Simulation summary

Compound; Symmetry; experimental value; Theory; Result
B-vanadium pentoxide; C2/c; V2O5 (Pmmn): density 3.357 g/cm³, cohesive energy 5.68 eV per atom (atomization enthalpy at 298 K, from measured heats, thermochemical cycle); r²SCAN; "ρ 4.23 g/cm^3; decomposition energy (negative if stable) 49 meV per atom; cohesive energy Ec 5.79 eV/atom"
Ti2CuZn3; P63/mmc; -; r²SCAN; "ρ 6.84 g/cm^3; decomposition energy (negative if stable) -7 meV per atom; cohesive energy Ec 3.21 eV/atom; DOS at EF 0.47 per eV per atom"
monoclinic Cd4SiAs2Te3; C2; -; r2SCAN+rVV10; "ρ 5.61 g/cm^3; decomposition energy (negative if stable) 75 meV per atom; cohesive energy Ec 2.68 eV/atom"
monoclinic HgBe4Se5; P21; -; r2SCAN+rVV10; "ρ 5.52 g/cm^3; cohesive energy Ec 3.75 eV/atom"